First-principles data

Q: What does r2SCAN+D3(BJ) give for a neutral Se vacancy (site 2 of 2) in Hf2S2SeTe (P1) (24-atom cell)?
A: The mean radial shift ⟨Δr⟩ of the defect's first neighbours (negative if inward) is 0.041 Å and the largest host-atom relaxation distance is 0.079 Å.

Task: estimate the SevenNet-0 (machine-learned potential) result for Sr2AsBr (I4_1/amd).
Answer: Voigt–Reuss–Hill shear modulus 15.63 GPa, Young's modulus (Voigt–Reuss–Hill average) 41.42 GPa, elastic constant C11 76.89 GPa, elastic constant C12 17.69 GPa, elastic constant C13 23.34 GPa and elastic constant C33 71.84 GPa

Q: What does r2SCAN give for a neutral Ba vacancy (V(Ba)) (site 1 of 2) in Ba3ScFe2O9 (P-3m1) (30-atom cell)?
A: The density of states within about 0.4 eV of the Fermi energy is 0.239 states/eV per atom, the spin polarization around the Fermi energy is 2.34 %, the total spin moment m_s of the cell is 13.66 Bohr magnetons and the maximum local spin moment is 2.688 Bohr magnetons.

Q: What does SevenNet-l3i5 (machine-learned potential) give for a neutral Sc vacancy (V(Sc)) in MgSc2Pt2 (P4/mbm) (30-atom cell, from the pure elements)?
A: The E_form is 2.87 eV.

Task: estimate the r2SCAN result for neutral antisite Au on the Zn sublattice (Au(Zn)) in SrAuZn2Ga (I4mm) (25-atom cell).
Answer: density of states within about 0.4 eV of the Fermi energy 0.429 states/eV per atom

Task: estimate the PBEsol result for Ti at the vanadium position (Ti(V)) (site 1 of 3) in V6MoRu (P4/mmm) (1 in 24).
Answer: density of states within about 0.4 eV of the Fermi energy 1.070 states/eV per atom

Q: What does r2SCAN give for the (001) face of Pt6Pd5Ga (Immm) (11.7 Å film)?
A: The WF is 5.30 eV.

Q: What does r2SCAN give for the (10-10) surface of Ca2CdO3 (P-3m1) (8.8 Å film)?
A: The CBM depth below vacuum is 2.37 eV.